First-principles data

Crystal  Functional  Remark  E_seg relative to the most stable bulk Cu site (negative = bound) [eV]
Cl diffusion along the Σ19 (331)[1-10] symmetric tilt grain boundary in fcc Cu  DFT-r2SCAN  this method missed its lab check  -1.02